First-principles data

r²SCAN+rVV10 predicts that a rearranged form of bare C54-TiSi2(001), after adsorbing 5.1 N per nm² (1.57 nm² cell) (remark: a rebuilt layer, which a real surface needn't reach; from a provisional projection) has a mean N-Ti ICOHP (added N bonded to 2 Si and 2 Ti) of -2.57 eV, a mean N-Ti bond order ICOBI (added N bonded to 2 Si and 2 Ti) of 0.43, a mean N-Si ICOHP (added N bonded to 2 Si and 2 Ti) of -8.23 eV and a mean N-Si bond order ICOBI (added N bonded to 2 Si and 2 Ti) of 0.83.